Relaxed structures from a DFT study of these cases:
- dicarbonyl(cyclopentadienyl)cobalt adsorbed on a full inhibitor layer of acetylacetone (enol) (bound by Hacac → C5H7O2* + ½ H2; 2.7 per nm²) on bare Cu(111)
- the reaction CoCp(CO)2 → Co(C5H5)(CO)* + CO* (CoCp(CO)2 = dicarbonyl(cyclopentadienyl)cobalt) at a full inhibitor layer of acetylacetone (enol) (bound by Hacac → C5H7O2* + ½ H2; 2.7 per nm²) on bare Cu(111)
- the reaction [C5H7O2]* + CoCp(CO)2 → [C5H7O2]Co(C5H5)(CO)* + CO (CoCp(CO)2 = dicarbonyl(cyclopentadienyl)cobalt) at a full inhibitor layer of acetylacetone (enol) (bound by Hacac → C5H7O2* + ½ H2; 2.7 per nm²) on bare Cu(111)
- dicarbonyl(cyclopentadienyl)cobalt adsorbed on a full inhibitor layer of acetylacetone (enol) (bound by Hacac → C5H7O2* + ½ H2; 2.7 per nm²), less one molecule per cell, on bare Cu(111)
- the reaction CoCp(CO)2 → Co(C5H5)(CO)* + CO* (CoCp(CO)2 = dicarbonyl(cyclopentadienyl)cobalt) at a full inhibitor layer of acetylacetone (enol) (bound by Hacac → C5H7O2* + ½ H2; 2.7 per nm²), less one molecule per cell, on bare Cu(111)

They can include metastable forms and reference structures, such as a clean host or a free molecule. Learned potentials proposed many of the starting structures, and made any amorphous part.

A slab (C27CoCu108H33O10), relaxed in r2SCAN+rVV10 with the first 54 atoms held:
179
Lattice="13.0813 0 0 -6.5407 11.3288 0 0 0 27.5" pbc="T T F"
Cu 2.907 0 6
Cu 7.267 0 6
Cu 11.628 0 6
Cu 0.727 1.259 6
Cu 5.087 1.259 6
Cu 9.448 1.259 6
Cu -1.454 2.518 6
Cu 2.907 2.518 6
Cu 7.267 2.518 6
Cu 0.727 3.776 6
Cu 5.087 3.776 6
Cu 9.448 3.776 6
Cu -1.454 5.035 6
Cu 2.907 5.035 6
Cu 7.267 5.035 6
Cu -3.634 6.294 6
Cu 0.727 6.294 6
Cu 5.087 6.294 6
Cu -1.454 7.553 6
Cu 2.907 7.553 6
Cu 7.267 7.553 6
Cu -3.634 8.811 6
Cu 0.727 8.811 6
Cu 5.087 8.811 6
Cu -5.814 10.07 6
Cu -1.453 10.07 6
Cu 2.907 10.07 6
Cu 1.454 0 8.055
Cu 5.814 0 8.055
Cu 10.174 0 8.055
Cu -0.727 1.259 8.055
Cu 3.634 1.259 8.055
Cu 7.994 1.259 8.055
Cu 1.454 2.518 8.055
Cu 5.814 2.518 8.055
Cu 10.174 2.518 8.055
Cu -0.727 3.776 8.055
Cu 3.634 3.776 8.055
Cu 7.994 3.776 8.055
Cu -2.907 5.035 8.055
Cu 1.454 5.035 8.055
Cu 5.814 5.035 8.055
Cu -0.727 6.294 8.055
Cu 3.634 6.294 8.055
Cu 7.994 6.294 8.055
Cu -2.907 7.553 8.055
Cu 1.454 7.553 8.055
Cu 5.814 7.553 8.055
Cu -5.087 8.811 8.055
Cu -0.727 8.811 8.055
Cu 3.634 8.811 8.055
Cu -2.907 10.07 8.055
Cu 1.454 10.07 8.055
Cu 5.814 10.07 8.055
Cu 4.364 0.007 10.096
Cu 6.532 1.229 10.143
Cu 10.918 1.228 10.118
Cu 2.169 1.261 10.107
Cu -0.002 2.512 10.076
Cu 4.392 2.516 10.147
Cu 8.716 2.518 10.091
Cu 10.908 3.75 10.104
Cu 2.181 3.768 10.053
Cu 6.518 3.761 10.125
Cu -0.022 5.049 10.122
Cu 4.35 5.009 10.103
Cu 8.723 5.024 10.121
Cu -2.202 6.278 10.11
Cu 2.162 6.254 10.121
Cu 6.529 6.268 10.078
Cu 4.352 7.528 10.062
Cu 8.709 7.537 10.146
Cu -2.2 8.805 10.107
Cu 2.146 8.788 10.086
Cu 6.534 8.77 10.079
Cu -0.015 10.045 10.134
Cu -4.365 10.063 10.068
Cu 4.371 10.077 10.1
Cu 2.158 11.307 10.075
Cu 6.512 11.327 10.117
Cu -0.016 7.543 10.151
Cu 7.217 10.026 12.041
Cu 2.867 0.043 12.071
Cu 0.758 1.237 12.134
Cu 9.457 1.194 12.063
Cu 2.901 2.528 12.104
Cu 7.296 2.472 12.114
Cu 11.627 2.473 12.109
Cu 9.463 3.696 12.124
Cu 0.724 3.781 12.066
Cu -1.432 5.013 12.139
Cu 7.295 5.03 12.118
Cu 5.048 6.31 12.121
Cu 2.92 7.527 12.062
Cu -1.486 7.552 12.118
Cu -3.733 8.827 12.143
Cu 5.069 8.768 12.072
Cu 2.925 10.017 12.054
Cu -1.463 10.074 12.102
Cu 5.08 1.269 12.22
Cu 2.889 5.025 12.203
Cu 0.739 6.248 12.238
Cu 9.4 6.294 12.192
Cu 7.203 7.499 12.188
Cu 0.733 8.761 12.205
Cu 0.768 11.318 12.166
Cu 5.063 11.244 12.347
Cu 5.092 3.857 12.387
C 3.409 3.689 13.586
O -2.994 10.216 13.659
O -0.465 1.717 13.757
O 10.382 4.394 13.813
O -2.535 7.163 13.843
O 0.615 10.123 13.829
C 6.915 4.074 13.944
O 0.567 7.369 14.004
O 5.285 1.142 14.209
Co 6.193 5.599 14.2
O 7.44 3.039 14.263
O 4.907 10.582 14.361
H 6.22 8.482 14.496
H -5.593 10.297 14.489
O 3.315 3.534 14.753
H 3.889 7.242 14.781
C -3.535 10.648 14.766
H 9.128 0.321 14.866
H -0.148 3.96 14.946
C -0.387 1.851 15.037
C 6.088 7.539 15
H -4.67 8.88 14.966
C 1.232 10.055 14.951
C 10.309 4.538 15.082
C -2.274 6.969 15.082
C 1.151 7.572 15.118
C 4.831 6.88 15.164
C -4.788 9.946 15.153
C 4.666 1.109 15.299
H 9.966 2.444 15.326
H 1.99 5.627 15.3
H -1.389 8.905 15.267
H 7.522 0.795 15.372
H 1.299 3.073 15.394
C 8.279 0.02 15.495
C 0.216 3.118 15.54
C 5.139 10.966 15.539
C 3.514 0.324 15.558
C 1.468 8.846 15.613
C -2.446 5.738 15.722
C 7.083 6.765 15.662
H 8.142 6.961 15.705
C 12.263 0.869 15.912
C 9.889 3.36 15.907
C 5.044 5.708 15.934
C 1.479 6.357 15.933
C -1.86 8.156 15.9
H 5.781 2.767 16.063
H 8.846 3.477 16.209
H 4.298 4.983 16.21
C 6.435 5.633 16.233
H -5.086 10.133 16.184
H 0.542 5.892 16.253
H 4.047 9.304 16.324
C 5.207 1.927 16.446
H -2.744 8.609 16.359
H 2.999 0.505 16.493
H 2.073 11.279 16.529
H 0.012 3.288 16.598
H 1.948 8.895 16.581
H -1.185 7.869 16.707
C 4.794 10.018 16.66
H 10.496 3.283 16.811
H 6.921 4.843 16.786
H -2.362 5.723 16.802
H 2.09 6.585 16.805
H 5.687 9.452 16.942
H 12.371 1.064 16.972
H 5.87 1.299 17.051
H 4.404 2.28 17.092
H 4.447 10.554 17.545

A slab (C27CoCu108H33O10), relaxed in r2SCAN+rVV10 with the first 54 atoms held:
179
Lattice="13.0813 0 0 -6.5407 11.3288 0 0 0 27.5" pbc="T T F"
Cu 2.907 0 6
Cu 7.267 0 6
Cu 11.628 0 6
Cu 0.727 1.259 6
Cu 5.087 1.259 6
Cu 9.448 1.259 6
Cu -1.454 2.518 6
Cu 2.907 2.518 6
Cu 7.267 2.518 6
Cu 0.727 3.776 6
Cu 5.087 3.776 6
Cu 9.448 3.776 6
Cu -1.454 5.035 6
Cu 2.907 5.035 6
Cu 7.267 5.035 6
Cu -3.634 6.294 6
Cu 0.727 6.294 6
Cu 5.087 6.294 6
Cu -1.454 7.553 6
Cu 2.907 7.553 6
Cu 7.267 7.553 6
Cu -3.634 8.811 6
Cu 0.727 8.811 6
Cu 5.087 8.811 6
Cu -5.814 10.07 6
Cu -1.453 10.07 6
Cu 2.907 10.07 6
Cu 1.454 0 8.055
Cu 5.814 0 8.055
Cu 10.174 0 8.055
Cu -0.727 1.259 8.055
Cu 3.634 1.259 8.055
Cu 7.994 1.259 8.055
Cu 1.454 2.518 8.055
Cu 5.814 2.518 8.055
Cu 10.174 2.518 8.055
Cu -0.727 3.776 8.055
Cu 3.634 3.776 8.055
Cu 7.994 3.776 8.055
Cu -2.907 5.035 8.055
Cu 1.454 5.035 8.055
Cu 5.814 5.035 8.055
Cu -0.727 6.294 8.055
Cu 3.634 6.294 8.055
Cu 7.994 6.294 8.055
Cu -2.907 7.553 8.055
Cu 1.454 7.553 8.055
Cu 5.814 7.553 8.055
Cu -5.087 8.811 8.055
Cu -0.727 8.811 8.055
Cu 3.634 8.811 8.055
Cu -2.907 10.07 8.055
Cu 1.454 10.07 8.055
Cu 5.814 10.07 8.055
Cu 4.364 0.005 10.096
Cu 6.532 1.226 10.144
Cu 10.917 1.227 10.118
Cu 2.17 1.26 10.107
Cu -0.001 2.512 10.074
Cu 4.393 2.516 10.149
Cu 8.715 2.517 10.092
Cu 10.908 3.749 10.103
Cu 2.183 3.768 10.053
Cu 6.518 3.76 10.126
Cu -0.022 5.049 10.12
Cu 4.351 5.007 10.105
Cu 8.723 5.023 10.121
Cu -2.202 6.277 10.109
Cu 2.163 6.253 10.121
Cu 6.528 6.267 10.079
Cu 4.352 7.527 10.062
Cu 8.708 7.536 10.147
Cu -2.2 8.803 10.107
Cu 2.146 8.787 10.086
Cu 6.533 8.769 10.079
Cu -0.015 10.044 10.135
Cu -4.365 10.062 10.069
Cu 4.371 10.077 10.104
Cu 2.157 11.305 10.075
Cu 6.511 11.326 10.118
Cu -0.016 7.542 10.151
Cu 7.214 10.025 12.04
Cu 2.865 0.041 12.072
Cu 0.759 1.24 12.131
Cu 9.457 1.191 12.061
Cu 2.9 2.527 12.104
Cu 7.295 2.468 12.115
Cu 11.63 2.476 12.105
Cu 9.463 3.693 12.123
Cu 0.725 3.781 12.062
Cu -1.431 5.012 12.137
Cu 7.296 5.029 12.119
Cu 5.046 6.311 12.121
Cu 2.919 7.526 12.063
Cu -1.487 7.55 12.119
Cu -3.735 8.825 12.145
Cu 5.069 8.767 12.074
Cu 2.924 10.015 12.055
Cu -1.465 10.072 12.103
Cu 5.077 1.265 12.22
Cu 2.89 5.024 12.201
Cu 0.739 6.246 12.237
Cu 9.4 6.293 12.19
Cu 7.202 7.498 12.186
Cu 0.733 8.759 12.206
Cu 0.768 11.314 12.168
Cu 5.093 3.855 12.403
Cu 5.06 11.238 12.366
C 3.403 3.685 13.587
O -0.509 1.649 13.746
O -3.003 10.207 13.661
O 10.378 4.394 13.808
O -2.539 7.161 13.846
O 0.615 10.116 13.832
C 6.894 4.051 13.933
O 0.556 7.362 14.001
O 5.275 1.13 14.209
Co 6.173 5.574 14.197
O 7.431 3.021 14.255
O 4.881 10.532 14.383
H 6.215 8.464 14.487
H -5.603 10.279 14.488
O 3.298 3.533 14.755
H 3.881 7.24 14.797
C -3.547 10.639 14.766
H 9.12 0.313 14.883
H -0.137 3.906 14.891
C -0.411 1.801 15.024
C 6.082 7.522 14.993
H -4.675 8.868 14.974
C 1.228 10.042 14.957
C 10.309 4.532 15.078
C -2.276 6.963 15.084
C 1.14 7.558 15.117
C 4.824 6.872 15.171
C -4.798 9.935 15.155
C 4.651 1.104 15.296
H 9.974 2.436 15.316
H 1.985 5.615 15.295
H -1.4 8.902 15.275
H 7.512 0.779 15.392
H 1.292 3.005 15.366
C 8.272 0.005 15.509
C 0.21 3.069 15.503
C 3.499 0.32 15.555
C 7.08 6.741 15.643
C 1.461 8.83 15.615
C 5.12 10.924 15.556
C -2.445 5.73 15.72
H 8.141 6.931 15.675
C 12.243 0.833 15.915
C 9.887 3.351 15.898
C 5.037 5.7 15.94
C 1.463 6.339 15.927
C -1.866 8.148 15.906
H 5.775 2.758 16.054
H 8.84 3.462 16.187
H 4.288 4.98 16.226
C 6.431 5.615 16.225
H 0.524 5.868 16.232
H -5.098 10.126 16.185
C 5.188 1.928 16.44
H -2.752 8.596 16.368
H 4.044 9.262 16.365
H 2.981 0.503 16.489
H 2.064 11.257 16.543
H 0.004 3.263 16.556
H 1.938 8.876 16.584
H -1.19 7.862 16.711
C 4.789 9.984 16.688
H 10.485 3.276 16.808
H 6.916 4.824 16.778
H -2.36 5.712 16.801
H 2.063 6.563 16.809
H 12.362 1.038 16.971
H 5.688 9.428 16.97
H 5.836 1.3 17.061
H 4.38 2.298 17.072
H 4.445 10.527 17.571

A slab (C20Cu108H28O8), relaxed in r2SCAN+rVV10 with the first 54 atoms held:
164
Lattice="13.0813 0 0 -6.5407 11.3288 0 0 0 25" pbc="T T F"
Cu 2.907 0 6
Cu 7.267 0 6
Cu 11.628 0 6
Cu 0.727 1.259 6
Cu 5.087 1.259 6
Cu 9.448 1.259 6
Cu -1.454 2.518 6
Cu 2.907 2.518 6
Cu 7.267 2.518 6
Cu 0.727 3.776 6
Cu 5.087 3.776 6
Cu 9.448 3.776 6
Cu -1.454 5.035 6
Cu 2.907 5.035 6
Cu 7.267 5.035 6
Cu -3.634 6.294 6
Cu 0.727 6.294 6
Cu 5.087 6.294 6
Cu -1.454 7.553 6
Cu 2.907 7.553 6
Cu 7.267 7.553 6
Cu -3.634 8.811 6
Cu 0.727 8.811 6
Cu 5.087 8.811 6
Cu -5.814 10.07 6
Cu -1.453 10.07 6
Cu 2.907 10.07 6
Cu 1.454 0 8.056
Cu 5.814 0 8.056
Cu 10.174 0 8.056
Cu -0.727 1.259 8.056
Cu 3.634 1.259 8.056
Cu 7.994 1.259 8.056
Cu 1.454 2.518 8.056
Cu 5.814 2.518 8.056
Cu 10.174 2.518 8.056
Cu -0.727 3.776 8.056
Cu 3.634 3.776 8.056
Cu 7.994 3.776 8.056
Cu -2.907 5.035 8.056
Cu 1.454 5.035 8.056
Cu 5.814 5.035 8.056
Cu -0.727 6.294 8.056
Cu 3.634 6.294 8.056
Cu 7.994 6.294 8.056
Cu -2.907 7.553 8.056
Cu 1.454 7.553 8.056
Cu 5.814 7.553 8.056
Cu -5.087 8.811 8.056
Cu -0.727 8.811 8.056
Cu 3.634 8.811 8.056
Cu -2.907 10.07 8.056
Cu 1.454 10.07 8.056
Cu 5.814 10.07 8.056
Cu 2.171 1.232 10.105
Cu 6.533 1.242 10.067
Cu 10.892 1.233 10.103
Cu -0.001 2.488 10.087
Cu 4.356 2.503 10.071
Cu 8.717 2.513 10.085
Cu -2.185 3.784 10.113
Cu 2.178 3.774 10.093
Cu 6.537 3.775 10.093
Cu -0.026 5.029 10.133
Cu 4.341 5.021 10.096
Cu 8.712 5.027 10.098
Cu -2.178 6.277 10.14
Cu 2.166 6.272 10.115
Cu 6.556 6.287 10.117
Cu 0 7.535 10.103
Cu 4.342 7.531 10.078
Cu 8.721 7.549 10.149
Cu -2.205 8.8 10.136
Cu 2.171 8.783 10.101
Cu 6.551 8.804 10.114
Cu -0.008 10.045 10.095
Cu -4.372 10.055 10.137
Cu 4.356 10.067 10.09
Cu -2.19 11.318 10.079
Cu 2.17 11.318 10.075
Cu 6.516 11.317 10.123
Cu 2.956 0.047 12.124
Cu 7.264 0.007 12.131
Cu 9.405 1.24 12.122
Cu 0.742 1.275 12.146
Cu 5.107 1.279 12.105
Cu 2.925 2.513 12.115
Cu 7.239 2.467 12.088
Cu 11.613 2.477 12.088
Cu 0.727 3.721 12.093
Cu 5.078 3.747 12.119
Cu 9.44 3.698 12.116
Cu 0.713 6.231 12.138
Cu -3.608 6.26 12.12
Cu 5.083 6.265 12.096
Cu -1.474 7.557 12.131
Cu 2.927 7.569 12.134
Cu 5.042 8.779 12.08
Cu 0.745 8.854 12.14
Cu -1.405 10.107 12.106
Cu 2.866 10.065 12.105
Cu 7.189 10.067 12.142
Cu 2.931 4.958 12.173
Cu 7.209 4.989 12.161
Cu 7.19 7.527 12.189
Cu -3.647 8.789 12.23
Cu 4.968 11.311 12.2
Cu -1.462 4.96 12.266
O 8.613 4.901 13.686
O 2.341 6.239 13.72
O -0.01 7.605 13.686
O -3.144 10.185 13.796
O -5.852 11.313 13.814
O 8.29 7.968 13.887
O -1.623 5.17 14.274
H 5.246 9.752 14.297
C 12.723 0.307 14.525
C 5.097 10.776 14.641
H 7.15 2.84 14.708
H 2.932 9.242 14.662
H -1.194 2.223 14.947
H 0.599 2.165 14.918
C 8.618 4.348 14.863
C 2.223 6.296 14.998
C 0.112 7.589 14.967
C -3.537 10.348 15.007
H 3.043 1.125 15.128
H 6.496 4.423 15.088
C 8.077 8.351 15.087
C -0.311 1.636 15.207
H 6.169 7.448 15.234
C 7.326 3.745 15.307
C -2.026 4.691 15.367
H -1.051 9.291 15.404
C 3.884 11.058 15.393
H 3.202 4.489 15.505
H 4.248 5.893 15.48
H -1.94 7.782 15.453
C 2.928 9.895 15.541
H 4.551 0.362 15.59
C 1.189 6.991 15.625
C 3.464 0.276 15.676
C 9.738 4.27 15.67
C -0.988 8.247 15.727
C -4.361 9.444 15.681
H 1.918 10.263 15.721
C 3.253 5.549 15.781
O 10.164 0.812 15.913
C 7.061 7.562 15.857
H 7.456 6.558 16.038
H -0.02 4.434 16.077
H -0.355 1.503 16.291
H 7.334 3.468 16.36
H 3.238 9.291 16.4
C -1.018 4.579 16.486
H 9.601 3.788 16.628
H 3.166 0.332 16.722
H 1.186 7.015 16.707
H -4.622 9.677 16.705
H 6.799 8.024 16.807
H -0.848 8.206 16.806
H 3.131 5.656 16.857
H -1.013 5.516 17.052
H -1.272 3.773 17.174

A slab (C27CoCu108H33O10), relaxed in r2SCAN+rVV10 with the first 54 atoms held:
179
Lattice="13.0813 0 0 -6.5407 11.3288 0 0 0 27.5" pbc="T T F"
Cu 2.907 0 6
Cu 7.267 0 6
Cu 11.628 0 6
Cu 0.727 1.259 6
Cu 5.087 1.259 6
Cu 9.448 1.259 6
Cu -1.454 2.518 6
Cu 2.907 2.518 6
Cu 7.267 2.518 6
Cu 0.727 3.776 6
Cu 5.087 3.776 6
Cu 9.448 3.776 6
Cu -1.454 5.035 6
Cu 2.907 5.035 6
Cu 7.267 5.035 6
Cu -3.634 6.294 6
Cu 0.727 6.294 6
Cu 5.087 6.294 6
Cu -1.454 7.553 6
Cu 2.907 7.553 6
Cu 7.267 7.553 6
Cu -3.634 8.811 6
Cu 0.727 8.811 6
Cu 5.087 8.811 6
Cu -5.814 10.07 6
Cu -1.453 10.07 6
Cu 2.907 10.07 6
Cu 1.454 0 8.055
Cu 5.814 0 8.055
Cu 10.174 0 8.055
Cu -0.727 1.259 8.055
Cu 3.634 1.259 8.055
Cu 7.994 1.259 8.055
Cu 1.454 2.518 8.055
Cu 5.814 2.518 8.055
Cu 10.174 2.518 8.055
Cu -0.727 3.776 8.055
Cu 3.634 3.776 8.055
Cu 7.994 3.776 8.055
Cu -2.907 5.035 8.055
Cu 1.454 5.035 8.055
Cu 5.814 5.035 8.055
Cu -0.727 6.294 8.055
Cu 3.634 6.294 8.055
Cu 7.994 6.294 8.055
Cu -2.907 7.553 8.055
Cu 1.454 7.553 8.055
Cu 5.814 7.553 8.055
Cu -5.087 8.811 8.055
Cu -0.727 8.811 8.055
Cu 3.634 8.811 8.055
Cu -2.907 10.07 8.055
Cu 1.454 10.07 8.055
Cu 5.814 10.07 8.055
Cu 2.176 1.241 10.07
Cu 6.519 1.245 10.106
Cu 10.907 1.227 10.15
Cu -0.035 2.501 10.082
Cu 4.37 2.495 10.09
Cu 8.724 2.505 10.1
Cu 2.177 3.78 10.075
Cu 6.551 3.784 10.116
Cu 10.889 3.758 10.112
Cu -0.019 5.042 10.123
Cu 4.334 5.024 10.109
Cu 8.71 5.027 10.124
Cu -2.188 6.29 10.12
Cu 2.159 6.275 10.125
Cu 6.548 6.259 10.11
Cu -4.354 7.547 10.132
Cu 0 7.531 10.116
Cu 4.361 7.535 10.065
Cu -2.193 8.795 10.139
Cu 2.18 8.798 10.068
Cu 6.533 8.792 10.07
Cu -4.354 10.054 10.106
Cu -0.014 10.058 10.087
Cu 4.364 10.071 10.119
Cu -2.184 11.322 10.097
Cu 2.177 11.317 10.08
Cu 6.515 11.31 10.089
Cu 2.87 -0.001 12.105
Cu 0.735 1.23 12.059
Cu 9.415 1.213 12.132
Cu 2.887 2.524 12.054
Cu 7.248 2.484 12.118
Cu 0.714 3.718 12.05
Cu 9.387 3.701 12.127
Cu 5.073 3.762 12.108
Cu -1.434 4.988 12.129
Cu 5.066 6.291 12.105
Cu 9.407 6.327 12.137
Cu 2.933 7.583 12.077
Cu 7.226 7.555 12.105
Cu 5.085 8.763 12.106
Cu 0.774 8.85 12.088
Cu 7.248 10.036 12.079
Cu -1.411 10.069 12.111
Cu 2.908 10.06 12.123
Cu 0.742 11.317 12.12
Cu 5.095 1.288 12.189
Cu 11.608 2.484 12.171
Cu 2.939 5.011 12.202
Cu 7.24 5.018 12.246
Cu 0.748 6.285 12.201
Cu -1.45 7.59 12.158
Cu -3.668 8.818 12.226
Cu 5.11 11.24 12.287
O -2.872 5.087 13.643
O 4.208 0.21 13.767
O -0.362 7.115 13.841
O 1.848 5.416 13.919
O 11.302 2.28 14.215
O 7.278 5.266 14.226
O -3.447 8.982 14.195
C 12.07 0.037 14.443
C 12.225 1.474 14.509
H 3.225 2.535 14.642
H 6.44 10.793 14.602
H 6.387 0.492 14.73
H 0.649 3.009 14.695
H 5.131 8.768 14.785
C 3.638 0.477 14.898
H 1.255 1.33 14.859
H 8.324 2.331 14.874
H -0.713 4.855 14.882
C -2.844 5.069 14.941
H 4.242 6.034 14.892
C 2.133 6.087 14.975
C 0.102 7.532 14.96
H -0.858 9.423 15.031
C 4.373 10.763 15.047
C 0.43 2.007 15.067
H 3.409 8.878 15.24
C -3.952 9.552 15.2
H 7.396 8.347 15.314
O 9.934 0.152 15.37
C 3.744 1.893 15.37
H 4.789 2.21 15.365
C 7.756 5.285 15.389
C 4.402 9.309 15.393
C 1.298 7.066 15.521
C 6.82 0.878 15.641
C -1.518 4.882 15.612
C 3.451 5.792 15.614
C -3.65 10.872 15.612
C 7.822 1.886 15.724
C 9.119 5.202 15.747
C -0.703 8.557 15.683
H 3.536 4.721 15.813
H -1.697 8.149 15.885
C -4.936 8.749 16.004
H 0.318 2.055 16.158
H -1.528 3.942 16.167
H -1.333 5.686 16.328
H 3.31 2.042 16.357
H 6.171 6.311 16.373
H -4.426 7.883 16.435
H 6.061 4.557 16.452
C 6.755 5.398 16.51
H 3.609 6.354 16.533
H 1.609 7.517 16.453
H 4.662 9.191 16.45
H -4.107 11.215 16.531
Co 8.526 0.105 16.575
H -0.224 8.869 16.608
H 9.323 5.199 16.811
H 7.657 9.321 16.793
C 6.556 0.449 16.965
C 8.144 2.129 17.088
H -0.687 11.014 17.261
H 8.885 2.82 17.453
H 7.219 5.41 17.495
C 2.27 10.035 17.5
O 11.936 0.297 17.775
C 7.387 1.216 17.861
O 2.389 9.108 18.19
C 11.104 0.901 18.252
H 7.42 1.106 18.934

A slab (C26CoCu108H33O9), relaxed in r2SCAN+rVV10 with the first 54 atoms held:
177
Lattice="13.0813 0 0 -6.5407 11.3288 0 0 0 27.5" pbc="T T F"
Cu 2.907 0 6
Cu 7.267 0 6
Cu 11.628 0 6
Cu 0.727 1.259 6
Cu 5.087 1.259 6
Cu 9.448 1.259 6
Cu -1.454 2.518 6
Cu 2.907 2.518 6
Cu 7.267 2.518 6
Cu 0.727 3.776 6
Cu 5.087 3.776 6
Cu 9.448 3.776 6
Cu -1.454 5.035 6
Cu 2.907 5.035 6
Cu 7.267 5.035 6
Cu -3.634 6.294 6
Cu 0.727 6.294 6
Cu 5.087 6.294 6
Cu -1.454 7.553 6
Cu 2.907 7.553 6
Cu 7.267 7.553 6
Cu -3.634 8.811 6
Cu 0.727 8.811 6
Cu 5.087 8.811 6
Cu -5.814 10.07 6
Cu -1.453 10.07 6
Cu 2.907 10.07 6
Cu 1.454 0 8.055
Cu 5.814 0 8.055
Cu 10.174 0 8.055
Cu -0.727 1.259 8.055
Cu 3.634 1.259 8.055
Cu 7.994 1.259 8.055
Cu 1.454 2.518 8.055
Cu 5.814 2.518 8.055
Cu 10.174 2.518 8.055
Cu -0.727 3.776 8.055
Cu 3.634 3.776 8.055
Cu 7.994 3.776 8.055
Cu -2.907 5.035 8.055
Cu 1.454 5.035 8.055
Cu 5.814 5.035 8.055
Cu -0.727 6.294 8.055
Cu 3.634 6.294 8.055
Cu 7.994 6.294 8.055
Cu -2.907 7.553 8.055
Cu 1.454 7.553 8.055
Cu 5.814 7.553 8.055
Cu -5.087 8.811 8.055
Cu -0.727 8.811 8.055
Cu 3.634 8.811 8.055
Cu -2.907 10.07 8.055
Cu 1.454 10.07 8.055
Cu 5.814 10.07 8.055
Cu 8.718 -0.001 10.093
Cu 2.182 1.239 10.085
Cu 6.537 1.257 10.094
Cu -0.033 2.503 10.084
Cu 4.355 2.505 10.072
Cu 8.717 2.49 10.146
Cu 2.183 3.775 10.092
Cu 6.533 3.76 10.084
Cu 10.882 3.756 10.129
Cu -0.016 5.036 10.123
Cu 4.335 5.03 10.109
Cu 8.713 5.012 10.099
Cu -2.184 6.282 10.109
Cu 2.159 6.268 10.127
Cu 6.546 6.287 10.111
Cu -0.003 7.526 10.108
Cu 4.354 7.541 10.06
Cu -2.202 8.795 10.147
Cu 2.174 8.796 10.059
Cu 6.544 8.784 10.088
Cu -4.354 10.051 10.107
Cu -0.021 10.057 10.076
Cu 4.369 10.075 10.106
Cu -2.194 11.315 10.088
Cu 6.519 11.321 10.083
Cu 10.89 1.235 10.178
Cu 8.719 7.546 10.153
Cu 2.892 0.028 12.144
Cu 0.752 1.238 12.069
Cu 5.067 1.271 12.108
Cu 2.907 2.503 12.111
Cu 0.742 3.724 12.058
Cu 9.429 3.703 12.145
Cu 5.032 3.759 12.102
Cu -1.408 4.989 12.14
Cu 7.181 5.06 12.095
Cu 5.053 6.294 12.118
Cu 9.439 6.263 12.106
Cu -1.47 7.598 12.139
Cu 2.926 7.572 12.067
Cu 5.078 8.771 12.096
Cu 0.756 8.851 12.071
Cu 2.9 10.033 12.066
Cu -1.411 10.099 12.127
Cu 7.243 10.059 12.055
Cu 0.698 11.316 12.11
Cu 9.429 1.177 12.236
Cu 7.193 2.454 12.156
Cu 11.633 2.496 12.176
Cu 2.926 5.016 12.237
Cu 0.755 6.297 12.2
Cu 7.213 7.539 12.208
Cu -3.661 8.802 12.239
Cu 5.153 11.258 12.256
O 7.878 3.922 13.653
O -2.714 5.09 13.751
O -0.476 7.03 13.808
O -3.078 10.228 13.856
O 1.837 5.557 13.989
O 8.347 7.965 13.985
O 11.519 2.481 14.195
O 9.5 0.451 14.266
H 4.429 8.993 14.38
C 11.857 0.16 14.594
C -0.821 1.526 14.581
H 0.916 2.788 14.706
C 3.955 11.052 14.744
C 7.847 4.265 14.902
H 2.763 9.244 14.918
H 1.237 1.056 15.013
H 6.519 1.312 14.97
C 10.246 4.854 15.001
H 5.903 5.035 14.996
C -0.175 7.418 14.987
H 0.735 10.106 15.015
C -3.551 10.453 15.026
H 6.062 10.794 14.97
H 3.676 1.14 15.088
C 1.994 6.209 15.072
H 4.082 6.423 15.107
C 7.988 8.495 15.086
H -1.291 9.204 15.109
C 3.787 9.582 15.058
C 0.527 1.869 15.15
H 6.113 7.518 15.153
H -0.721 4.876 15.252
H 5.972 3.33 15.362
C 6.491 4.277 15.526
C 8.989 4.626 15.597
C 1.028 7.074 15.612
H -2.173 7.783 15.593
C -4.535 9.665 15.627
C -1.196 8.27 15.667
C 3.573 0.288 15.768
C 6.951 0.823 15.833
C 3.306 6.025 15.771
C 6.914 7.78 15.849
C -1.617 4.874 15.866
H 3.512 4.959 15.893
C 0.812 10.773 15.861
H 4.581 0.021 16.097
Co 9.022 0.643 16.116
H 4.104 9.363 16.08
H 0.399 2.031 16.228
H 7.328 6.843 16.231
H -1.613 4.006 16.521
H -1.624 5.76 16.507
H 2.985 0.568 16.641
H 6.51 4.522 16.587
H 1.216 7.485 16.594
H -4.895 9.979 16.599
H 8.932 4.679 16.678
H 3.357 6.533 16.734
H 6.518 8.366 16.677
H -0.955 8.488 16.706
C 10.311 1.494 16.845
C 7.321 1.4 17.057
C 1.392 10.485 17.118
H 7.2 2.429 17.352
H 1.8 9.541 17.441
O 11.133 1.986 17.495
C 7.969 0.378 17.844
H 8.384 0.519 18.83
